Simulation summary

HSE06 predicts that trigonal VTaP2 (space group P-3m1, trigonal) (remark: without LO-TO splitting) has a top optical phonon of 424 cm⁻¹. r2SCAN+D3(BJ) gives tetragonal CdHgZn2S4 (space group I-4, tetragonal) (on the lattice of CdHgZn2Se4) a theoretical band gap of 1.10 eV. r2SCAN predicts that trigonal GaAlPSb (space group P3m1, trigonal) has a mean electron mass of 0.21 electron masses. r2SCAN predicts that HfZr3V4Ge4 (space group I4mm) has a density of states within about 0.4 eV of the Fermi level of 0.454 states/eV per atom. HSE03 predicts that tetragonal Sn2CuIn (space group P4/mmm, tetragonal) (remark: doubtful) has a mean Fermi velocity of 11.03 10⁵ m/s. SevenNet-l3i5 (machine-learned potential) predicts that cubic ScIrCoIn (space group F-43m, cubic) has an energy of formation of -0.45 eV per atom. PET-OMAD-S (machine-learned potential) gives cubic MgY3N (space group Pm-3m, cubic) (+3% biaxial strain in the (001) plane, other dimensions held) a lowest optical phonon at the zone centre (negative if imaginary) of 118.7 cm⁻¹. PBEsol gives cubic CuIrGa2 (space group Fm-3m, cubic) a density of states within about 0.2 eV of the Fermi level of 0.405 states/eV per atom, a mean Fermi velocity of 7.764 10⁵ m/s, an elastic constant C11 of 173.8 GPa, an elastic constant C12 of 181.0 GPa and an elastic constant C44 of 56.02 GPa. r2SCAN+rVV10 gives rhombohedral Au2SnSb (space group R-3m, rhombohedral) (-1.5% biaxial strain in the (11-20) plane) a volume of 22.4 Å³ per atom. r2SCAN predicts that K2HgPbO4 (space group P2/m) has an energy of formation of -1.13 eV per atom. PBEsol gives tetragonal Ni5SiAs (space group P4/mmm, tetragonal) (-0.5% uniaxial strain along [001]) a density of states within about 0.2 eV of the Fermi level of 0.569 states/eV per atom, an energy relative to the unstrained cell of 0.088 meV/atom and a uniaxial stress, positive in tension of -0.401 GPa. HISS predicts that LaPd2Si (space group R-3m) has an elastic constant C13 of 81.57 GPa, an elastic constant C33 of 134.0 GPa, an elastic constant C44 of 14.87 GPa, a Poisson's ratio (Hill average) of 0.392, a longitudinal speed of sound in a polycrystal of 4.208 km/s and a transverse speed of sound in a polycrystal of 1.771 km/s.